DFT results

rhombohedral La-Pt-Ni-Al compound LaPtNiAl (R3m, #160) / PBEsol+DMFT / largest paramagnetic-state d-shell local moment at long times 0.045 μB / max. d-shell μ_inst 0.978 μB / effective mass enhancement 1.091
orthorhombic Co-Zn-Pb compound Co2ZnPb (Immm, #71) / PBEsol+DMFT / largest paramagnetic-state d-shell local moment at long times 0.346 μB / max. d-shell μ_inst 1.388 μB / effective mass enhancement 1.766